Simulation summary

compound	symmetry	case	theory	result
ZnSiN2	R-3m	-	DFT-LDA	electron band mass 0.43 m₀
rutile GeO2	P42/mnm	+2% uniaxial strain along [001], other dimensions held	DFT (r2SCAN)	average nearest-neighbour interatomic distance 1.903 Å; minimum first-shell distance around O 1.903 Å; d_max from O to its first coordination shell 1.910 Å